Computed values

Task: estimate the LAK result for Mn₂YSi₂ (I4/mmm).
Answer: density of states within about 0.2 eV of the Fermi energy 0.501 states/eV per atom, spin polarization near the Fermi level -36.78 % and maximum spin magnetic moment on a single atom 2.444 Bohr magnetons
In experiments on it, the ordered moment is 2.4 μB (for Mn).

Task: estimate the HSE06 result for CdSnO2 (P4mm).
Answer: calculated minimum direct band gap 1.802 eV

Task: estimate the PBEsol result for WTi3O8 (P2/m).
Answer: shortest Ti nearest-neighbour distance 1.906 Å and maximum first-shell bond length around titanium 2.006 Å

Q: What does PBEsol give for NbZr₂HfO₈ (P4̄m2) ((110) in-plane biaxial strain of +1.5%)?
A: The strain energy per atom is 5.553 meV per atom and the mean in-plane stress (negative in compression) is 5.581 GPa.

Q: What does MACE-MPA-0 (machine-learned potential) give for FeCoNi2B4 (Cm)?
A: The mean atomic volume is 8 Å3/atom.

Task: estimate the PBEsol result for TiHfO₂ (R3̄m) (pressure: 10 GPa).
Answer: relative volume change -3.912 %

Q: What does HSE06 give for a two-dimensional (2D) nanosheet of BiSb₃Te₆ (both in-plane lattice constants changed by +1.5%)?
A: The calculated minimum direct band gap is 1.256 eV.

Task: estimate the r²SCAN result for HgCaGeSb₂ (P6̄m2) ((0001) in-plane biaxial strain of -2.4%).
Answer: unit-cell parameter a 4.439 Å, c lattice constant 18.21 Å, mass per unit volume 5.953 g/cm³, average nearest-neighbour interatomic distance 2.874 Å, shortest Hg nearest-neighbour distance 2.774 Å and maximum first-shell bond length around mercury 2.818 Å

Task: estimate the PET-OMat-S (machine-learned potential) result for NbRuCo2 (Pmm2) (-0.5% uniaxial strain along [100]).
Answer: mean atomic volume 13 Å3/atom

Task: estimate the revPBE result for Ru₂BiLaO₆ (R32) (pressure: 7.5 GPa).
Answer: net magnetic moment μ 0.2 Bohr magnetons per atom

Task: estimate the PBEsol result for a two-dimensional (2D) nanosheet of GaInS₂ (both in-plane lattice constants changed by +1%) (remark: doubtful).
Answer: EA 4.6 eV

Q: What does r²SCAN give for Sn₂Hf₄SiGeO₁₆ (P4̄m2) ([110] axis strained by +1.6%, remaining dimensions unchanged)?
A: The uniaxial tensile stress (negative in compression) is 4.208 GPa.